DFT results

Heusler MgNi2In (110) surface, 6.5 Å film; PET-MAD-S 1.6 (machine-learned potential); surface energy γ 1.29 J m⁻²
Ti2VSn (110) surface (P4/mmm, no. 123), 4.7 Å film; DFT (r2SCAN); magnetic moment per atom 0.80 μB per atom
Sr2ZnIn2 (C2/m, no. 12), point defect V_{Zn}⁰, 30-atom cell, from the pure elements; hybrid DFT (HSE06) (remark: doubtful: it includes the strain energy of another functional's geometry); formation energy E_f 1.14 eV
HfFe5B2 (Immm, no. 71), point defect Ni_{Fe} (9-fold site), 1 in 15; optPBE-vdW; DOS near EF (about ±0.4 eV) 0.727 states/eV per atom; DOS spin polarization near EF -24.13 %; M_tot per cell 25.33 μB; highest spin magnetic moment among all atomic sites 1.938 μB
SrPt6Ga4 (P-6m2, no. 187); DFT (r2SCAN); DOS near EF (about ±0.4 eV) 0.347 states/eV per atom
PtCoO2 delafossite; WC; DOS near EF (about ±0.4 eV) 0.258 states/eV per atom
TaPt2Se3Te3 (Cm), (010) surface, 7.7 Å film; DFT (PBEsol); IP 5.02 eV
V2SnO6 (P-31m, no. 162); SevenNet-l3i5 (machine-learned potential); lowest ω_opt(Γ) (< 0 if imaginary) 129.7 1/cm
MgHf2Ir3 (P4/mmm); DFT (r2SCAN) (remark: doubtful); DOS near EF (about ±0.2 eV) 0.384 states/eV per atom
BaYIn2 (P4/mmm), Sr substituting for Ba, 1 in 8; DFT (r2SCAN); DOS near EF (about ±0.4 eV) 0.601 states/eV per atom
Ag2Cr2SiS6 (010) surface (C2/m, no. 12), 15.4 Å film; DFT (PBEsol) (remark: not the ground state); magnetic moment per atom 0.55 μB per atom
davemaoite (CaSiO3) (Pm-3m, no. 221); HISS+SOC; computed largest energy gap near the Fermi level 7.315 eV; computed HOMO-LUMO energy gap ΔEHL 7.315 eV
cubic perovskite SrFeO3, point defect P_{O}, 1 in 24; r2SCAN-L; DOS near EF (about ±0.4 eV) 0.302 states/eV per atom; M_tot per cell 29.21 μB; highest spin magnetic moment among all atomic sites 3.595 μB
CsGdS2 (P6_3/mmc, no. 194), point defect P_{S}, 1 in 16; DFT (PBEsol); M_tot per cell 55 μB; highest spin magnetic moment among all atomic sites 6.928 μB
B4AlSb3As2 (Imm2); BEEF-vdW; DOS near EF (about ±0.4 eV) 0.094 states/eV per atom
Co2AlSi2 (P-3m1, no. 164), point defect Cu_{Co}, 1 in 12; DFT (r2SCAN); lattice constant a 3.911 Å; lattice constant c 4.586 Å; mean dopant-site bond length (CN = 11) 2.509 Å; ΔV/V (per-atom volumes) 0.999 %
CsRbMg2Bi2 (P4mm, no. 99), point defect Rb_{Cs}⁰, 48-atom cell; WC; computed largest energy gap near the Fermi level 0.340 eV; computed HOMO-LUMO energy gap ΔEHL 0.340 eV
Sr6PdNi (P-31c, no. 163), point defect Pt_{Pd}, 1 in 4; hybrid DFT (HSE06) (remark: doubtful); M_tot per cell 0.000 μB
ScTi3In3 (0001) surface (P6_3/m, no. 176), 9.4 Å film; hybrid DFT (HSE06); computed energy gap 0.00 eV
In6N2P3Sb (Pm); DFT (r2SCAN); DOS near EF (about ±0.4 eV) 0.085 states/eV per atom
Zn3Al2Sn3N8 (Pm, no. 6); DFT (PBEsol); DOS near EF (about ±0.4 eV) 0.119 states/eV per atom
CsHgBiF6 (P312, no. 149); PET-MAD-S 1.6 (machine-learned potential) (remark: without LO-TO splitting); maximum zone-center phonon frequency (no LO-TO splitting) 415 1/cm
Sc8Si3Te4Se (R-3m, no. 166), point defect Si_{i}⁰, 32-atom cell; HISS; DOS near EF (about ±0.4 eV) 0.299 states/eV per atom
La6CoSn2 (P-62m, no. 189); DFT (PBEsol); elastic stiffness coefficient c33 63.60 GPa; elastic stiffness coefficient c44 19.89 GPa; νH 0.344; longitudinal sound velocity vl (polycrystalline) 3.201 km/s; transverse sound velocity vt of the polycrystalline aggregate 1.563 km/s; θD^el 170.1 K
RbLi2F3 (I4/mmm, no. 139), point defect V_{F}⁰ (4-fold site), 30-atom cell, from the pure elements; revTPSS (remark: doubtful: it includes the strain energy of another functional's geometry); formation energy E_f 6.64 eV
SrSn2Te3 (P-3m1, no. 164); hybrid DFT (HSE06); average volume per atom 34.2 Å³/atom
Rb5RhSeO2 (P4/mmm, no. 123); SCAN0; computed largest energy gap near the Fermi level 3.473 eV; computed HOMO-LUMO energy gap ΔEHL 3.473 eV; highest spin magnetic moment among all atomic sites 1.504 μB
Mo2AlN (P6_3/mmc, no. 194); WC; DOS near EF (about ±0.4 eV) 0.684 states/eV per atom
NaAuS2O8 (P2_1/c, no. 14), point defect V_{O}⁰ (site 2 of 4), 48-atom cell, from the pure elements; r2SCAN+D3(BJ)-ATM; formation energy E_f 1.69 eV
Ti4GaC2S (P-6m2, no. 187), point defect Zn_{Ga}, 1 in 4; DFT (r2SCAN); DOS near EF (about ±0.4 eV) 0.356 states/eV per atom
Sr2CaO3 (10-10) surface (P-3m1, no. 164), 12.3 Å film; SevenNet-l3i5+D3(BJ) (machine-learned potential); surface energy γ 1.78 J m⁻²
Ta2Mo2Se5Te3 (P3m1); r2SCAN+rVV10; DOS near EF (about ±0.4 eV) 0.277 states/eV per atom; DOS spin polarization near EF -4.23 %; highest spin magnetic moment among all atomic sites 0.430 μB